Q: What does DFT-r2SCAN give for BSb3N in P2?
A: The density is 5.35 g/cm^3, the decomposition energy (negative if stable) is 20 meV atom⁻¹, the cohesion energy is 4.25 eV/atom and the electronic density of states at the Fermi level N(EF) is 0.02 per eV per atom.

Q: What does DFT-r2SCAN give for GdFeNi4 in Cmmm?
A: The density is 9.02 g/cm^3, the decomposition energy (negative if stable) is -17 meV atom⁻¹, the cohesion energy is 4.82 eV/atom and the electronic density of states at the Fermi level N(EF) is 0.49 per eV per atom.

Task: estimate the DFT-r2SCAN result for LiBe4 in I4/m.
Answer: density 1.53 g/cm^3, decomposition energy (negative if stable) 95 meV atom⁻¹, cohesion energy 3.26 eV/atom and electronic density of states at the Fermi level N(EF) 0.20 per eV per atom

Task: estimate the r²SCAN+rVV10 result for Sb2TeS2 in Pnma.
Answer: density 4.93 g/cm^3, decomposition energy (negative if stable) 30 meV atom⁻¹ and cohesion energy 3.07 eV/atom

Q: What does r²SCANh give for Mg12HfV4O18 in P2/m?
A: The density is 4.70 g/cm^3 and the decomposition energy (negative if stable) is 31 meV atom⁻¹.

Q: What does DFT-r2SCAN give for CaCo2B6 in Immm?
A: The density is 4.69 g/cm^3, the cohesion energy is 5.76 eV/atom and the electronic density of states at the Fermi level N(EF) is 0.198 per eV per atom.

Task: estimate the DFT-r2SCAN result for K3PtIn in P-6m2.
Answer: density 3.01 g/cm^3, cohesion energy 2.36 eV/atom and electronic density of states at the Fermi level N(EF) 0.591 per eV per atom

Task: estimate the DFT-r2SCAN result for Pb8MnTi7O24 in P4mm.
Answer: density 7.84 g/cm^3, decomposition energy (negative if stable) 18 meV atom⁻¹ and cohesion energy 5.60 eV/atom

Task: estimate the r²SCAN+rVV10 result for lithium tetrafluoroaluminate (LiAlF4) in P2_1/c.
Answer: density 3.20 g/cm^3, decomposition energy (negative if stable) 6 meV atom⁻¹ and cohesion energy 5.15 eV/atom

Q: What does r²SCAN+U give for K3CoO4 in Fmm2?
A: The density is 2.88 g/cm^3 and the decomposition energy (negative if stable) is 92 meV atom⁻¹.

Task: estimate the DFT-r2SCAN result for Ni5PdSb2 in I-4m2.
Answer: density 10.06 g/cm^3, cohesion energy 4.15 eV/atom and electronic density of states at the Fermi level N(EF) 0.348 per eV per atom

Q: What does DFT-r2SCAN give for Zn4Be3Si3O13 in P-43n?
A: The density is 3.87 g/cm^3, the decomposition energy (negative if stable) is 20 meV atom⁻¹ and the cohesion energy is 5.47 eV/atom.

Task: estimate the DFT-r2SCAN result for Y2Zr3O9 in P-1.
Answer: density 5.65 g/cm^3, decomposition energy (negative if stable) 32 meV atom⁻¹ and cohesion energy 7.41 eV/atom

Q: What does DFT-r2SCAN give for Ca2Au2Pb in P4/mbm?
A: The density is 9.09 g/cm^3, the decomposition energy (negative if stable) is -20 meV atom⁻¹, the cohesion energy is 3.53 eV/atom and the electronic density of states at the Fermi level N(EF) is 0.39 per eV per atom.

Q: What does DFT-r2SCAN give for Ba2YMgSb3 in P6_3/mmc?
A: The density is 4.94 g/cm^3, the decomposition energy (negative if stable) is 97 meV atom⁻¹ and the cohesion energy is 3.64 eV/atom.

Q: What does DFT-r2SCAN give for LaNb2B6 in Cmmm?
A: The density is 6.17 g/cm^3, the decomposition energy (negative if stable) is 221 meV atom⁻¹, the cohesion energy is 6.48 eV/atom and the electronic density of states at the Fermi level N(EF) is 0.26 per eV per atom.